[rev-vdW-DF2] Al(CH₃)₂Cl* → Al(CH₃)Cl* + CH₃* on Mo(111) (remark: this method puts whole depositions too far uphill): reaction energy at infinite separation of the adsorbed species = 0.07 eV
[rev-vdW-DF2] pristine m-HfO₂(001), ordered monolayer of the carboxylic acid C13H26O2 (R-COOH → RCOO* + H*, R = dodecyl, H* on a surface anion), 3.79 molecules per square nanometre, with 1 in the computational cell (remark: this kind of calculation missed its lab check; such changes were mostly too negative; includes a rearrangement of the surface): surface-dipole contribution to the work function change on coating (vacuum-level step, no band bending) = -1.82 eV
[HSE06 on r2SCAN geometries] indium zinc oxide (amorphous, 1 In per 5 Zn), Zn atom (bonded to 4 O; to 5 O without the defect; 2.27 Å from the defect) at an O vacancy holding one H (charge +1; as H on metal; the missing O was bonded to 4 Zn; nearest metals Zn at 1.8 Å, Zn at 1.8 Å, Zn at 2.4 Å, Zn at 2.9 Å and Zn at 3.1 Å) (remark: such values missed their lab check; a learned potential made the glass): electric quadrupole interaction constant C_Q(⁶⁷Zn) = -21.8 MHz
[r2SCAN-D4//ωB97X-D3(BJ)] gas-phase dissociative ionization e⁻ + CH2=CMeCOOMe → CH3C(CH2)CO⁺ + OCH3 + 2 e⁻, parent molecule: methyl methacrylate: 0 K thermochemical threshold energy = 10.74 eV